Simulation summary

the reaction HCHO* → CH2* + O* on Mo(110) precovered with 2.9 (CH3)3CN per nm², 1.75 nm² cell / harmonic transition-state theory on rev-vdW-DF2 (remark: this method missed its lab check on clean surfaces' barriers) / log10(kf/s⁻¹) at 200 °C: 9.0 / log10(kf/s⁻¹) at 300 °C: 9.8 / log10(kf/s⁻¹) at 400 °C: 10.3 / log₁₀(k_−1/s⁻¹), reverse step, per site with θ = 1 for each reacting adsorbate, T = 300 °C: -6.4
reaction Ti(CH3CH(CH3)O)4* → Ti(CH3CH(CH3)O)3(CH3C(CH3)O)* + H* on Si/Ti-terminated Ti5Si3(0001) / harmonic transition-state theory on rev-vdW-DF2 (remark: this method missed its lab check on barriers; the program warned about an electronic state) / log10(kf/s⁻¹) at 200 °C: 8.6 / log10(kf/s⁻¹) at 300 °C: 9.4 / log10(kf/s⁻¹) at 400 °C: 9.9 / log₁₀(k_−1/s⁻¹), reverse step, per site with θ = 1 for each reacting adsorbate, T = 300 °C: 4.9 / log10 of the reaction probability per incident gas molecule at 300 °C: 0.0